Within PET-OMAD-S (machine-learned potential), In₂BSb₃ (I-4m2, #119) is found to have a VRH shear modulus G of 22.42 GPa, an E_VRH of 59.23 GPa, a single-crystal elastic constant C11 of 84.70 GPa, a single-crystal elastic constant C12 of 31.95 GPa, a single-crystal elastic constant C13 of 43.91 GPa and a single-crystal elastic constant C33 of 89.19 GPa.
WRuCN (Amm2, #38) was studied in DFT-PBEsol (remark: without LO-TO splitting), where its top zone-centre optical mode equals 678 cm-1.
Within DFT-PBEsol, B20 CoSi (P213) (+1.5% uniaxial strain along [111]) is found to have a wavenumber of the lowest-lying optical phonon at the Brillouin zone centre (negative if imaginary) of 195.4 cm-1.
Within DFT-PBEsol, CdSrCs₂Cl₆ (Fm-3m, #225) (remark: doubtful) is found to have a hole effective mass mh* harmonically averaged over directions of 1.752 m_e.
ordered Sc₀.₆Al₀.₄N (R-3m, #166) (+2% biaxial strain in the (0001) plane) was studied in hybrid DFT (HSE06), where its calculated minimum direct band gap equals 2.886 eV, its strain energy equals 13.99 meV atom⁻¹ and its half-trace of the in-plane stress tensor (compression negative) equals 10.77 GPa.
Within DFT-PBEsol, MoTiCN (R-3m, #166) (on the lattice of TiNbCN) is found to have an average DOS within approximately ±0.2 eV of the Fermi level of 0.529 states/eV per atom.
Within LAK, GaIn₂YN₄ (P3m1, #156) is found to have an electron effective mass m* of 0.16 m_e.
Within MACE-MPA-0 (machine-learned potential), InAl3N2P2 (P3m1) is found to have a cell volume per atom of 17 Å3/atom.
Within DFT-PBEsol, Ta₂O₅ (Pmmn, #59) (at 20 GPa) (remark: without LO-TO splitting) is found to have a top zone-centre optical mode of 1128 cm-1.
Within SevenNet-0 (machine-learned potential), SnHg₂GeSb₄ (I-4, #82) is found to have a formation energy of 0.0 eV/atom.
Within MACE-MPA-0 (machine-learned potential), Al₂VHf (P4/mmm, #123) is found to have a single-crystal elastic constant C44 of 120.3 GPa, a Hill-averaged Poisson ratio of 0.293, a polycrystalline longitudinal sound velocity of 5.486 km/s, a transverse sound velocity vt of the polycrystalline aggregate of 2.966 km/s and an elastic-constant Debye temperature TD of 389.0 K.
Within hybrid DFT (HSE06), ScAgS₂ (P3m1, #156) is found to have a calculated minimum direct band gap of 3.103 eV and a hole effective mass mh* harmonically averaged over directions of 0.453 m_e.